Computed values

compound & system & method & remark & result \\
\hline
Ta–O bond cleavage in TaO(OH)$_{2}$-OTaO(OH)$_{2}$ (a cluster model of Ta$_{2}$O$_{5}$) by H$_{3}$PO$_{4}$ in aqueous solution & no further explicit waters, etchant at 1 mol/L, a path on which the metal first binds the new group & PBE0-D3(BJ)/SMD//B3LYP-D4 & this method missed its lab check; the change with temperature is unreliable; the metal has fewer neighbors than in many solids, so may react far more easily than its film; the metal may hold too few waters; ωB97M-V's barriers on metals are below measured ones; forms with a further bridge, which can be much lower, were left out & base-10 logarithm of the per-bond Eyring rate in s⁻¹ at 80 °C and an etchant concentration of 1 mol L⁻¹ 3.5; base-10 logarithm of the per-bond Eyring rate in s⁻¹ at 160 °C and an etchant concentration of 1 mol L⁻¹ 5.1 \\
aqueous cleavage of the Ti-N bond of Ti(OH)3-NHTi(OH)3 (a cluster model of the oxidised surface of a nitride of Ti) by water (helped by NH3) & 3 additional explicit water molecules, 1 M etchant, hydrolysis & r2SCAN-D4/SMD//B3LYP-D4 & this method missed its lab check; the change with temperature is unreliable; the metal has fewer neighbors than in many solids, so may react far more easily than its film; the metal may hold too few waters; ωB97M-V's barriers on metals are below measured ones; forms with a further bridge, which can be much lower, were left out & base-10 logarithm of the per-bond Eyring rate in s⁻¹ at 80 °C and an etchant concentration of 1 mol L⁻¹ 11.3 \\
Zn–Se bond cleavage in Zn(OH)(H$_{2}$O)$_{2}$-SeH (a cluster model of ZnSe) by H$_{3}$PO$_{4}$ in aqueous solution & 3 added explicit waters, c(etchant) = 1 mol/L, via initial addition of the new group to the metal & LC-ωPBE-D3(BJ)/SMD//B3LYP-D4 & this method missed its lab check; the change with temperature is unreliable; the metal has fewer neighbors than in many solids, so may react far more easily than its film; the metal may hold too few waters; ωB97M-V's barriers on metals are below measured ones & base-10 logarithm of the per-bond Eyring rate in s⁻¹ at 80 °C and an etchant concentration of 1 mol L⁻¹ 4.8; base-10 logarithm of the per-bond Eyring rate in s⁻¹ at 160 °C and an etchant concentration of 1 mol L⁻¹ 6.4 \\
the aqueous cleavage of the Ga-N bond of Ga(OH)F(H2O)-NHGa(OH)2(H2O) (a cluster model of GaN) by HF with H3O⁺ & 3 further explicit waters, etchant at 1 mol/L, its parts already together, a path on which the metal first binds the new group & ωB97M-V/C-PCM//B3LYP-D4 & this method missed its lab check; the change with temperature is unreliable; the metal has fewer neighbors than in many solids, so may react far more easily than its film; the metal may hold too few waters; ωB97M-V's barriers on metals are below measured ones; forms with a further bridge, which can be much lower, were left out & log10 of the Eyring rate constant per bond (s⁻¹) at 80 °C and 1 M preassociated etchant 0.8 \\
aqueous-phase Hf–O bond scission in the cluster model Hf(OH)$_{3}$–OTi(OH)$_{3}$ of doped or mixed HfO$_{2}$ by a HF + H$_{3}$O⁺ etchant & 3 more waters included explicitly, 1 mol dm⁻³ etchant with its components already associated, metal first takes up the new ligand & PBE0-D3(BJ)/SMD//B3LYP-D4 & this method missed its lab check; the change with temperature is unreliable; the metal has fewer neighbors than in many solids, so may react far more easily than its film; the metal may hold too few waters; ωB97M-V's barriers on metals are below measured ones; forms with a further bridge, which can be much lower, were left out & log10 of the Eyring rate constant per bond (s⁻¹) at 80 °C and 1 M preassociated etchant 2.5 \\
the aqueous oxidation of the Ge-Si bond of Ge(SiH3)2(OH)-SiH3 (a cluster model of SiGe) by peracetic acid with HF & 3 further explicit waters, etchant at 1 mol/L, its parts already together, one-step oxidation & r2SCAN-D4/SMD//B3LYP-D4 & this method missed its lab check; the change with temperature is unreliable; ωB97M-V's barriers for Ge and SiGe are far above those from measured etch rates & log10 of the Eyring rate constant per bond (s⁻¹) at 80 °C and 1 M preassociated etchant 4.3 \\
neutral hydrolysis of the Ti–N bond of TiF$_{3}$-NHTi(OH)$_{3}$ (a model cluster for the oxidized titanium nitride surface) in water & neat H₂O, hydrolytic route, 3 added explicit H₂O & LC-ωPBE-D3(BJ)/SMD//B3LYP-D4 & this method missed its lab check; the change with temperature is unreliable; the metal has fewer neighbors than in many solids, so may react far more easily than its film; the metal may hold too few waters; ωB97M-V's barriers on metals are below measured ones; forms with a further bridge, which can be much lower, were left out & common logarithm of the transition-state theory (TST) rate per bond per second in pure water at 80 °C 8.1; common logarithm of the transition-state theory (TST) rate per bond per second in pure water at 160 °C 9.1 \\
the aqueous cleavage of the Ge-Si bond of GeH(SiH3)(OH)-SiH3 (a cluster model of SiGe) by acid hydrolysis with H3O⁺ & 3 further explicit waters, etchant at 1 mol/L, direct path with no adduct & PBE0-D3(BJ)/SMD//B3LYP-D4 & this method missed its lab check; the change with temperature is unreliable; a structure keeps a stray imaginary mode; probably too high, as the hydronium must stay beside the bond; ωB97M-V's barriers for Ge and SiGe are far above those from measured etch rates & base-10 logarithm of the per-bond Eyring rate in s⁻¹ at 80 °C and an etchant concentration of 1 mol L⁻¹ -15.2; base-10 logarithm of the per-bond Eyring rate in s⁻¹ at 160 °C and an etchant concentration of 1 mol L⁻¹ -11.7 \\
aqueous Si-Cl scission on post-halogen-etch Si (Si(SiH$_{3}$)$_{3}$-Cl cluster) with F⁻ as the attacking species & plus 3 explicit H2O, etchant conc. 1 M, proceeding associatively & PBE0-D3(BJ)/SMD//B3LYP-D4 & this method missed its lab check; the change with temperature is unreliable; rough, as its top isn't a saddle & base-10 logarithm of the per-bond Eyring rate in s⁻¹ at 80 °C and an etchant concentration of 1 mol L⁻¹ 6.1 \\
the aqueous oxidation of the Ge-Si bond of Ge(OH)3-SiH3 (a cluster model of SiGe) by H2O2 with HF & 3 further explicit waters, etchant at 1 mol/L, its parts already together, multistep oxidation & PBE0-D3(BJ)/SMD//B3LYP-D4 & this method missed its lab check; the change with temperature is unreliable; ωB97M-V's barriers for Ge and SiGe are far above those from measured etch rates & log10 of the Eyring rate constant per bond (s⁻¹) at 80 °C and 1 M preassociated etchant 2.9 \\
Al–N bond cleavage in Al(NH$_{2}$)$_{2}$(NH$_{3}$)-NHAl(NH$_{2}$)$_{2}$(NH$_{3}$) (a cluster model of AlN) by H$_{3}$PO$_{4}$ in aqueous solution & 3 added explicit waters, c(etchant) = 1 mol/L, via initial addition of the new group to the metal & r2SCAN-D4/SMD//B3LYP-D4 & this method missed its lab check; the change with temperature is unreliable; the metal has fewer neighbors than in many solids, so may react far more easily than its film; the metal may hold too few waters; ωB97M-V's barriers on metals are below measured ones; forms with a further bridge, which can be much lower, were left out & base-10 logarithm of the per-bond Eyring rate in s⁻¹ at 80 °C and an etchant concentration of 1 mol L⁻¹ 4.1; base-10 logarithm of the per-bond Eyring rate in s⁻¹ at 160 °C and an etchant concentration of 1 mol L⁻¹ 5.8 \\
aqueous cleavage of the Ge-Si bond of Ge(OH)2-Si on an edge of a ten-atom cage cut from silicon and capped with H, as on a (100) face, with Si elsewhere (a cluster model of SiGe) by F⁻ & plus 3 explicit H2O, etchant conc. 1 M, proceeding associatively & PBE0-D3(BJ)/SMD//B3LYP-D4 & this method missed its lab check; the change with temperature is unreliable; ωB97M-V's barriers for Ge and SiGe are far above those from measured etch rates & base-10 logarithm of the per-bond Eyring rate in s⁻¹ at 80 °C and an etchant concentration of 1 mol L⁻¹ -6.1 \\
aqueous-phase HF$_{2}$⁻-induced scission of the phosphorus–oxygen bond in PO(OH)$_{2}$-OPO(OH)$_{2}$ (a cluster representing phosphorus-doped silica glass) & plus 3 explicit H2O, etchant conc. 1 M, proceeding associatively & ωB97M-V/SMD//B3LYP-D4 & this method missed its lab check; the change with temperature is unreliable & base-10 logarithm of the per-bond Eyring rate in s⁻¹ at 80 °C and an etchant concentration of 1 mol L⁻¹ -0.3 \\
aqueous oxidation of the Ge-Si bond of GeH2-Si on an edge of a ten-atom cage cut from silicon and capped with H, as on a (100) face, with Si elsewhere (a cluster model of SiGe) by H2O2 & stepwise oxidative pathway, 1 M etchant, 3 added explicit waters & r2SCAN-D4/SMD//B3LYP-D4 & this method missed its lab check; the change with temperature is unreliable; ωB97M-V's barriers for Ge and SiGe are far above those from measured etch rates & base-10 logarithm of the per-bond Eyring rate in s⁻¹ at 80 °C and an etchant concentration of 1 mol L⁻¹ -2.2 \\
HF cleavage of Si-C in SiF$_{3}$-CH$_{2}$Cl(aq), a cluster model of a low-κ film as made or after plasma & plus 3 explicit H2O, etchant conc. 1 M, proceeding associatively & PBE0-D3(BJ)/SMD//B3LYP-D4 & this method missed its lab check; the change with temperature is unreliable & base-10 logarithm of the per-bond Eyring rate in s⁻¹ at 80 °C and an etchant concentration of 1 mol L⁻¹ -8.4 \\
aqueous cleavage of the Si-H bond of SiH(CH3)2-H (a cluster model of hydrogen-rich SiC or SiCO) by F⁻ & plus 3 explicit H2O, etchant conc. 1 M, proceeding associatively & LC-ωPBE-D3(BJ)/SMD//B3LYP-D4 & this method missed its lab check; the change with temperature is unreliable & base-10 logarithm of the per-bond Eyring rate in s⁻¹ at 80 °C and an etchant concentration of 1 mol L⁻¹ -5.1 \\
aqueous acid attack by H$_{3}$O⁺ on cluster-modeled V$_{2}$O$_{5}$ (VO(OH)$_{2}$-OVO(OH)$_{2}$) with hydrolytic V-O bond rupture & 3 additional explicit water molecules, 1 M etchant, hydrolysis & ωB97M-V/C-PCM//B3LYP-D4 & this method missed its lab check; the change with temperature is unreliable; the metal has fewer neighbors than in many solids, so may react far more easily than its film; the metal may hold too few waters; ωB97M-V's barriers on metals are below measured ones; forms with a further bridge, which can be much lower, were left out & base-10 logarithm of the per-bond Eyring rate in s⁻¹ at 80 °C and an etchant concentration of 1 mol L⁻¹ -0.6; base-10 logarithm of the per-bond Eyring rate in s⁻¹ at 160 °C and an etchant concentration of 1 mol L⁻¹ -0.2 \\
the aqueous cleavage of the Ge-Ge bond of Ge(GeH3)(OH)2-GeH3 (a cluster model of germanium) by F⁻ & 1 further explicit water, etchant at 1 mol/L, associative path & LC-ωPBE-D3(BJ)/SMD//B3LYP-D4 & this method missed its lab check; the change with temperature is unreliable; with so few waters the barrier may be far off; ωB97M-V's barriers for Ge and SiGe are far above those from measured etch rates & base-10 logarithm of the per-bond Eyring rate in s⁻¹ at 80 °C and an etchant concentration of 1 mol L⁻¹ -1.9 \\
Ge–O bond cleavage in Ge(SiH$_{3}$)$_{3}$-OH (a cluster model of SiGe) by HCl in aqueous solution & explicit solvation by 3 extra waters, 1 molar etchant in preassociated form, associative channel & ωB97M-V/C-PCM//B3LYP-D4 & this method missed its lab check; the change with temperature is unreliable & log10 of the Eyring rate constant per bond (s⁻¹) at 80 °C and 1 M preassociated etchant 9.2 \\
aqueous SiF$_{3}$-N(CH$_{3}$)$_{2}$ + HF + H$_{3}$O⁺ reaction (Si–N cleavage, SiCN cluster model) & explicit solvation by 3 extra waters, 1 molar etchant in preassociated form, associative channel & r2SCAN-D4/SMD//B3LYP-D4 & this method missed its lab check; the change with temperature is unreliable; ωB97M-V's Si-N barriers are far below those from measured etch rates & log10 of the Eyring rate constant per bond (s⁻¹) at 80 °C and 1 M preassociated etchant 2.5 \\
Si(OH)$_{3}$-OB(OH)$_{2}$ + H$_{2}$F$_{3}$⁻ reaction in water (Si–O cleavage, borosilicate glass cluster model) & plus 3 explicit H2O, etchant conc. 1 M, proceeding associatively & PBE0-D3(BJ)/SMD//B3LYP-D4 & this method missed its lab check; the change with temperature is unreliable & base-10 logarithm of the per-bond Eyring rate in s⁻¹ at 80 °C and an etchant concentration of 1 mol L⁻¹ 5.3 \\
aqueous cleavage of the Si-Ge bond of SiH2-Ge on an edge of a ten-atom cage cut from silicon and capped with H, as on a (100) face, with Si elsewhere (a cluster model of SiGe) by HF2⁻ & plus 3 explicit H2O, etchant conc. 1 M, proceeding associatively & PBE0-D3(BJ)/SMD//B3LYP-D4 & this method missed its lab check; the change with temperature is unreliable; rough, as its top isn't a saddle; ωB97M-V's barriers for Ge and SiGe are far above those from measured etch rates & base-10 logarithm of the per-bond Eyring rate in s⁻¹ at 80 °C and an etchant concentration of 1 mol L⁻¹ -0.7 \\
the aqueous cleavage of the Sn-O bond of Sn(OH)3-OIn(OH)2(H2O) (a cluster model of an oxide of In, Ga, Zn or Sn, such as IGZO or ITO) by HCl & 3 further explicit waters, etchant at 1 mol/L, its parts already together, a path on which the metal first binds the new group & ωB97M-V/C-PCM//B3LYP-D4 & this method missed its lab check; the change with temperature is unreliable; the metal has fewer neighbors than in many solids, so may react far more easily than its film; the metal may hold too few waters; ωB97M-V's barriers on metals are below measured ones; forms with a further bridge, which can be much lower, were left out & log10 of the Eyring rate constant per bond (s⁻¹) at 80 °C and 1 M preassociated etchant 6.7 \\
the aqueous oxidation of the Si-Si bond of SiF3-SiH2OH (a cluster model of silicon) by H2O2 & 3 further explicit waters, etchant at 1 mol/L, multistep oxidation & PBE0-D3(BJ)/SMD//B3LYP-D4 & this method missed its lab check; the change with temperature is unreliable & base-10 logarithm of the per-bond Eyring rate in s⁻¹ at 80 °C and an etchant concentration of 1 mol L⁻¹ 6.3 \\
H$_{3}$PO$_{4}$-assisted hydrolysis of the Si–O bond in the silicon oxynitride cluster model SiF$_{3}$-OSi(NH$_{2}$)$_{3}$ in aqueous solution & plus 3 explicit H2O, etchant conc. 1 M, proceeding associatively & r2SCAN-D4/SMD//B3LYP-D4 & this method missed its lab check; the change with temperature is unreliable; another of the molecules may react from a side branch more easily & base-10 logarithm of the per-bond Eyring rate in s⁻¹ at 80 °C and an etchant concentration of 1 mol L⁻¹ 7.3; base-10 logarithm of the per-bond Eyring rate in s⁻¹ at 160 °C and an etchant concentration of 1 mol L⁻¹ 8.1 \\
aqueous cleavage of the Ga-N bond of [Ga(OH)3-NH2]⁻ (a cluster model of GaN in an alkali) by F⁻ & 3 added explicit waters, c(etchant) = 1 mol/L, via initial addition of the new group to the metal & LC-ωPBE-D3(BJ)/SMD//B3LYP-D4 & this method missed its lab check; the change with temperature is unreliable; continuum solvation is poor at so high a charge; the metal has fewer neighbors than in many solids, so may react far more easily than its film; the metal may hold too few waters; ωB97M-V's barriers on metals are below measured ones & base-10 logarithm of the per-bond Eyring rate in s⁻¹ at 80 °C and an etchant concentration of 1 mol L⁻¹ 3.0 \\
hydrolytic Si–N scission mediated by aqueous HF in a Si(NHSiH$_{3}$)$_{3}$-NH$_{2}$ cluster representing silicon nitride & plus 3 explicit H2O, etchant conc. 1 M, proceeding associatively & PBE0-D3(BJ)/SMD//B3LYP-D4 & this method missed its lab check; the change with temperature is unreliable; another of the molecules may react from a side branch more easily; ωB97M-V's Si-N barriers are far below those from measured etch rates & base-10 logarithm of the per-bond Eyring rate in s⁻¹ at 80 °C and an etchant concentration of 1 mol L⁻¹ 4.7 \\
reaction of HF$_{2}$⁻ with Si(CH$_{2}$CH$_{2}$CF$_{3}$)(OH)$_{2}$-OSiH$_{3}$ in water that breaks the Si-O bond (cluster model of a low-k film or silane monolayer) & plus 3 explicit H2O, etchant conc. 1 M, proceeding associatively & PBE0-D3(BJ)/SMD//B3LYP-D4 & this method missed its lab check; the change with temperature is unreliable & base-10 logarithm of the per-bond Eyring rate in s⁻¹ at 80 °C and an etchant concentration of 1 mol L⁻¹ 2.0 \\
splitting of the Si–Cl bond in Si(SiH$_{3}$)$_{3}$–Cl (a cluster mimicking Si after halogen-based etching) on reaction with HF under aqueous conditions & 1 additional explicit water molecule(s), etchant 1 mol/L, associative pathway & DLPNO-CCSD(T)/CBS//B3LYP-D4 plus ωB97M-V/SMD solvation & this method missed its lab check; the change with temperature is unreliable & base-10 logarithm of the per-bond Eyring rate in s⁻¹ at 80 °C and an etchant concentration of 1 mol L⁻¹ 3.1 \\
reaction Si(OH)$_{3}$-SiH$_{2}$F + OH⁻ (Si-Si cleavage, aqueous, Si cluster model) & plus 3 explicit H2O, etchant conc. 1 M, proceeding associatively & LC-ωPBE-D3(BJ)/SMD//B3LYP-D4 & this method missed its lab check; the change with temperature is unreliable & base-10 logarithm of the per-bond Eyring rate in s⁻¹ at 80 °C and an etchant concentration of 1 mol L⁻¹ 5.0 \\
Si–H bond cleavage by water, assisted by aqueous NH$_{3}$, in Si(SiH$_{3}$)$_{2}$F-H (a cluster model of Si) & plus 3 explicit H2O, etchant conc. 1 M, proceeding associatively & r2SCAN-D4/SMD//B3LYP-D4 & this method missed its lab check; the change with temperature is unreliable & base-10 logarithm of the per-bond Eyring rate in s⁻¹ at 80 °C and an etchant concentration of 1 mol L⁻¹ 6.7 \\
the aqueous cleavage of the Si-Si bond of SiH-Si at a corner of a ten-atom cage cut from silicon and capped with H, as on a (111) face (a cluster model of silicon) by OH⁻ with N(CH3)4⁺ & 3 further explicit waters, etchant at 1 mol/L, its parts already together, associative path & PBE0-D3(BJ)/SMD//B3LYP-D4 & this method missed its lab check; the change with temperature is unreliable & log10 of the Eyring rate constant per bond (s⁻¹) at 80 °C and 1 M preassociated etchant 3.5 \\